The $\mathrm{O_{N}}$ defect in Ba$_{4}$TiN$_{4}$ [P$\bar{1}$] (Wyckoff position 2i (0.46, 0.18, 0.13)) was studied in r2SCAN with HSE06 band edges, where its (0/+1) CTL above the VBM equals 1.25 eV and its (0/+1) CTL below the CBM equals 0.42 eV. The ($\mathrm{In_{Ga}}$–$\mathrm{C_{O}}$) defect complex in β-Ga$_{2}$O$_{3}$ was studied in hybrid DFT (HSE06), where its (-1/0) CTL above the VBM equals 3.74 eV, its (-1/0) CTL below the CBM equals 0.44 eV, its (-2/-1) CTL above the VBM equals 3.77 eV and its (-2/-1) CTL below the CBM equals 0.41 eV. Within hybrid DFT (HSE06), the $\mathrm{V_{Te}}$ defect in Nb$_{3}$Sb$_{2}$Te$_{5}$ [I$\bar{4}$3m] (Wyckoff site 8c, atomic coordinates 0.34, 0.34, 0.34) is found to have a (+1/+2) CTL above the VBM of 0.17 eV, a (+1/+2) CTL below the CBM of 1.08 eV, a (0/+1) CTL above the VBM of 0.57 eV, a (0/+1) CTL below the CBM of 0.68 eV, a (-1/0) CTL above the VBM of 0.89 eV and a (-1/0) CTL below the CBM of 0.36 eV. Within PBE0, interstitial Li in monoclinic HfO2 [P21/c] (remark: some electrons of Li_i(-1) may be the host's own) is found to have a (-1/+1) CTL above the VBM of 5.82 eV. Within DD-RSH-CAM, the $\mathrm{V_{Se}}$ defect in YSc$_{3}$Se$_{6}$ [P2$_{1}$/m] (Wyckoff position 2e at (0.45, 0.25, 0.11)) (remark: further charges may be stable) is found to have a (+1/+2) CTL above the VBM of 1.21 eV, a (+1/+2) CTL below the CBM of 0.11 eV, a (0/+1) CTL above the VBM of 1.29 eV and a (0/+1) CTL below the CBM of 0.03 eV. Tm on Te's site in Zn2MoO4(TeO3) [P21] was studied in r2SCAN with HSE06 band edges (remark: 4f levels left out), where its (+2/+3) CTL above the VBM equals 0.63 eV, its (+2/+3) CTL below the CBM equals 4.17 eV, its (+1/+2) CTL above the VBM equals 1.31 eV, its (+1/+2) CTL below the CBM equals 3.49 eV, its (-1/0) CTL above the VBM equals 2.17 eV and its (-1/0) CTL below the CBM equals 2.63 eV. Within hybrid DFT (HSE06), the $\mathrm{Ta_{i}}$ defect in M'-type LuTaO$_{4}$ is found to have a (+4/+5) CTL above the VBM of 3.04 eV, a (+4/+5) CTL below the CBM of 2.71 eV, a (+3/+4) CTL above the VBM of 3.10 eV, a (+3/+4) CTL below the CBM of 2.65 eV, a (+2/+3) CTL above the VBM of 3.62 eV and a (+2/+3) CTL below the CBM of 2.13 eV. Within r2SCAN with HSE06 band edges, S vacancy in HgBeS2 [I-42d] (remark: further charges may be stable) is found to have a (0/+2) CTL above the VBM of 0.98 eV, a (0/+2) CTL below the CBM of 1.52 eV, a (-2/0) CTL above the VBM of 2.48 eV and a (-2/0) CTL below the CBM of 0.02 eV. Within hybrid DFT (HSE06), the $\mathrm{V_{Ag}}$ defect in SrLaAgSe$_{2}$S [Cmcm] is found to have a (-1/+1) CTL above the VBM of 0.58 eV and a (-1/+1) CTL below the CBM of 1.73 eV. The $\mathrm{O_{As}}$ defect in VRuAs [F$\bar{4}$3m] was studied in r2SCAN with HSE06 band edges, where its (0/+1) CTL above the VBM equals 0.32 eV, its (0/+1) CTL below the CBM equals 0.84 eV, its (-1/0) CTL above the VBM equals 0.52 eV and its (-1/0) CTL below the CBM equals 0.64 eV. Within hybrid DFT (HSE06), the $\mathrm{N_{O}}$ defect in Al$_{11}$O$_{15}$N [P1] (1a (0.78, 0.74, 0.99)) is found to have a (0/+1) CTL above the VBM of 1.13 eV, a (0/+1) CTL below the CBM of 4.83 eV, a (-1/0) CTL above the VBM of 1.26 eV and a (-1/0) CTL below the CBM of 4.70 eV. Within r2SCAN+rVV10 with HSE06 band edges, the $\mathrm{Eu_{Cd}}$ defect in ordered CdSe$_{0.75}$S$_{0.25}$ [Pmn2$_{1}$] (Wyck. 4b, frac. coords. 0.24 0.67 0.0) is found to have a (0/+1) CTL above the VBM of 0.66 eV and a (0/+1) CTL below the CBM of 1.06 eV.